When AlB2P3 (space group P3m1) (under uniaxial strain of -1% in the [0001] direction) is calculated with GLLB-SC, the calculated band gap is 0.87 eV.